Simulation summary

[r2SCAN meta-GGA] Al1 Mn2 in #140 (remark: not the ground state; doubtful; without LO-TO splitting): ω_max(Γ) = 604 cm-1